The reaction H* + H* → H2(g) (recombinative desorption) at neighbouring atoms of two dimers in one row (Si-H and Ge-H) on H-covered Si(001)-2×1 (2.36 nm² cell) was studied in rev-vdW-DF2//r2SCAN+rVV10 (remark: not checked against measurements), where its reaction energy including product desorption equals 1.89 eV, its surface reaction energy excluding product desorption equals 1.78 eV and its desorption energy of the gaseous product equals 0.10 eV.

Within HSE06, defect complex of an oxygen vacancy and an added fluorine atom near the a-Al₂O₃/a-InGaZnO₄ heterointerface (a-Al₂O₃ side of interface 2, d = 1.4 Å) (remark: one site in one model; a nearby site is lower; a lower state of another sort isn't counted; a lower structure may be missing; not checked against measurements) is found to have an EB, positive when bound, relative to interstitial F 4.2 Å deep in amorphous Al₂O₃, EF = E_VBM of amorphous InGaZnO₄ of 1.89 eV, a binding energy of F relative to interstitial F at 4.2 Å into the amorphous Al₂O₃, positive for bound, EF at the a-InGaZnO₄ midgap of 1.89 eV and a binding energy (positive if bound) relative to interstitial F 4.2 Å into the amorphous Al₂O₃, Fermi level at the CBM of amorphous InGaZnO₄ of 1.89 eV.

Within r2SCAN-D4/SMD//B3LYP-D4, neutral Si–O bond hydrolysis in Si(OH)₃–OSi(OH)₃ (SiO₂ cluster model) in water (1 further explicit water, in pure water, associative path) (remark: this method missed its lab check) is found to have a free energy of the pre-reaction complex with respect to the isolated reactants at 25 °C of -2.6 kJ/mol, a Gibbs free energy of the first transition state (Si-O bond formation) relative to the separated reactants at 25 °C of 55.7 kJ/mol, a Gibbs free energy of the intermediate (adduct) relative to the separated reactants at 25 °C of 53.9 kJ/mol, a ΔG_TS2 (Si-O breaking + 2 H transfers, T = 25 °C, relative to the free reactants) of 95.8 kJ/mol and a relative Gibbs energy of the post-reaction complex (25 °C, separated reactants as zero) of 13.3 kJ/mol.

Within ωB97M-V//r2SCAN+rVV10, the reaction [C5H7O2]* + Mo(CO)6 → [C5H7O2]Mo(CO)5* + CO at a full inhibitor layer of acetylacetone (enol) (bound by Hacac + OH* → C5H7O2* + H2O; 3.6 per nm²), less one molecule per cell, on amorphous Al2O3 with 7.2 OH per nm² (1.11 nm² cell) (remark: not checked against measurements; one patch of a glass that a learned potential made; the slab has a lower form) is found to have an apparent activation energy relative to the separated reactants of 0.76 eV, an energy barrier with respect to the adsorbed state of 1.30 eV, a ΔEr for forming the adsorbed products from the non-interacting reactants of 0.27 eV and a reaction energy including product desorption, relative to the separated reactants of 0.39 eV.

Within rev-vdW-DF2, the reaction cyclo[C(CC)CCCHCHCH]* → cyclo[CCCCHCHCH]* + C2* on Ru(10-15) (remark: this method missed its lab check) is found to have an activation energy from the adsorbed reactant of 1.36 eV.

Within rev-vdW-DF2, the elementary step BBB* + * → B2* + B* on Al₃Ta(110) with Al termination (remark: this method missed its lab check) is found to have an activation energy from the adsorbed reactant of 1.68 eV.

Al on Si's site next to interstitial H in α-quartz SiO2 (P3221) (charge +1, spin 1/2, about C1 symmetry, nucleus: Si with 4 O at 1.59 to 1.67 Å, 1.67 Å from the atom with the most spin) was studied in DD-PBE0 on HSE06 geometries (remark: HSE06, which gave the structure, may spread the hole too far), where its site spin magnetisation (Voronoi-cell integration) equals -0.012 electrons.

the gas-phase reaction Si(NEt2)(OMe)3 → Si(OMe)3 + NEt2 was studied in CCSD(T)//PBE0-D3(BJ) (remark: not checked against measurements), where its bond dissociation enthalpy at 298 K equals 430.2 kJ/mol.